Simulation summary

With TASK, we obtain for V_O near the Al$_2$O$_3$/Al$_{0.25}$Ga$_{0.75}$N(0001) interface (1.1 Å into the amorphous Al2O3 from interface 2, the N face, (000-1), of Al0.25Ga0.75N against Al2O3, at a site bonded to 3 Al) (remark: one site in one model; shallow levels aren't counted; a nearby site is lower; a lower state of another sort isn't counted; the defect moves or rebonds away from this site; a lower structure may be missing) a stable charge state q at E$_F$ = E$_V$ (Al$_{0.25}$Ga$_{0.75}$N) of 2 e and a stable charge state for the Fermi level at the Al$_{0.25}$Ga$_{0.75}$N conduction band minimum of -1 e. With hybrid DFT (HSE06), we obtain for a dangling bond on an N atom bonded to two Si, near Si$_3$N$_4$/polar-Al$_{0.25}$Ga$_{0.75}$N interfaces (3.3 Å into the amorphous Si3N4 from interface 1, the metal face, (0001), of Al0.25Ga0.75N against Si3N4) (remark: one site in one model; shallow levels aren't counted; the defect moves or rebonds away from this site) a stable charge state q at E$_F$ = E$_V$ (Al$_{0.25}$Ga$_{0.75}$N) of 1 e and a stable charge state for the Fermi level at the Al$_{0.25}$Ga$_{0.75}$N conduction band minimum of -1 e.